Computed values

r2SCAN gives Na₂W₂O₇ (disodium ditungstate) (Ima2, No. 46) a shear modulus μ of 52 GPa and a Young's modulus of 132 GPa. r2SCAN predicts that the (10-12) surface of AlAsO4 (P3221) has a specific surface energy of 0.86 J m⁻². r2SCAN predicts that Ba2OsH6 (Fm-3m) has a shear modulus μ of 22 GPa and a Young's modulus of 56 GPa. r²SCAN+rVV10 predicts that the (111) face of HgCd₂ (I4/mmm, No. 139) has a work function Φ of 4.09 eV. HSE06 with independent particles gives CsCl₂F (Pnma, No. 62) (wavelength: 193) an electronic contribution to the relative permittivity from HSE06 bands at the independent-particle level of 2.97. SCAN predicts that Sc₃Os₄Sn (Im-3m, No. 229) has a net magnetization of 0.00 μ_B/atom. r2SCAN gives the (10-11) face of NaSn₄As₃ (R-3m, No. 166) a specific surface energy of 0.33 J m⁻². r2SCAN gives Ag2HgSnS4 (I-42m) a cell volume per atom of 24.7 Å^3/atom.